Calculated properties

Calculations on La2SrO4 in I-42d, #122 with r2SCAN meta-GGA yield a bulk modulus of 106 GPa.